Calculated properties

According to DFT (PBE), tetragonal ZrO₂ (under biaxial strain of -1.5% in the (001) plane) has an out-of-plane strain ε⊥ for the (001) orientation of 0.705 %.